First-principles data

Task: estimate the SevenNet-l3i5 (machine-learned potential) result for Si replacing As (next to 6 Rh and 3 Sc) in scandium rhodium arsenide (ScRhAs) (space group P31m, #157) (on 1 of 9 sublattice sites).
Answer: ΔE<sub>sub</sub> -0.94 eV

Q: What does PET-OMat-S+D3(BJ) (machine-learned potential) give for As replacing Ge (site 8 of 8) in Sn<sub>3</sub>Ge<sub>8</sub>Si (space group Cm, #8) (on 1 of 24 sublattice sites)?
A: The ΔE<sub>sub</sub> is 0.24 eV.

Task: estimate the DFT (r2SCAN) result for Mo replacing Pt in CoPt<sub>3</sub> intermetallic (space group Pm-3m, #221) (on 1 of 24 sublattice sites) (remark: doubtful: it includes the strain energy of another functional's geometry).
Answer: ΔE<sub>sub</sub> -0.11 eV

Q: What does DFT (LDA) give for Mo replacing Au in L10 CuAu (on 1 of 16 sublattice sites) (remark: doubtful: it includes the strain energy of another functional's geometry)?
A: The ΔE<sub>sub</sub> is 1.63 eV.

Task: estimate the hybrid DFT (HSE06) result for Pd replacing Cu (site 4 of 4) in Cu<sub>11</sub>Al intermetallic (space group P-62m, #189) (on 1 of 33 sublattice sites).
Answer: ΔE<sub>sub</sub> -0.55 eV

Task: estimate the DFT (r2SCAN) result for Rh replacing Sr in strontium copper oxide (Sr<sub>2</sub>CuO<sub>3</sub>) (space group Immm, #71) (on 1 of 10 sublattice sites) (remark: doubtful: the cells may be in different spin or electronic states, so their differences needn't come from the stated change).
Answer: ΔE<sub>sub</sub> 6.02 eV

Q: What does r2SCAN+SOC give for W replacing Ta in Ta<sub>2</sub>CoAl<sub>3</sub> intermetallic (space group R-3m, #166) (on 1 of 8 sublattice sites)?
A: The ΔE<sub>sub</sub> is 0.47 eV.

Task: estimate the DFT (r2SCAN) result for Al replacing Zn in lithium zinc silicide (Li<sub>2</sub>ZnSi) (space group P-3m1, #164) (on 1 of 18 sublattice sites) (remark: doubtful).
Answer: ΔE<sub>sub</sub> 0.29 eV

Q: What does DFT (LDA) give for Ga replacing Ca in calcium aluminum oxide (CaAl<sub>2</sub>O<sub>4</sub>) (space group P2<sub>1</sub>/m, #11) (on 1 of 4 sublattice sites) (remark: doubtful: it includes the strain energy of another functional's geometry)?
A: The ΔE<sub>sub</sub> is 5.84 eV.

Task: estimate the DFT (LDA) result for Nb substituting for V in V2NAs (space group P63/mmc) (1 in 16) (remark: doubtful: it includes the strain energy of another functional's geometry).
Answer: ΔE<sub>sub</sub> 0.28 eV

Task: estimate the DFT-PBEsol result for Nb substituting for Zr in HfZrAsP (space group P63mc) (1 in 8).
Answer: ΔE<sub>sub</sub> 1.32 eV

Task: estimate the BEEF-vdW result for Ca replacing Ag in AgBC<sub>4</sub>N<sub>4</sub> (space group P-43m, #215) (on 1 of 4 sublattice sites).
Answer: ΔE<sub>sub</sub> -2.50 eV